First-principles data

| Formula | System | Theory | Remark | Rate of change with pressure of E<sub>T</sub> − E<sub>V</sub> for the (0/-2) level [meV/GPa] | d(E<sub>C</sub> − E<sub>T</sub>)/dp, 0/-2 level [meV/GPa] |
|---|---|---|---|---|---|
| rhombohedral lanthanum aluminum oxide | Sr<sub>La</sub>–Sr<sub>La</sub> complex, ground-state structure at each charge state q | DD-r2SCAN | rough, as the host's stress is far from linear; the pair may not be bound; depends on the cell's size; not checked against measurements | -14 | 5 |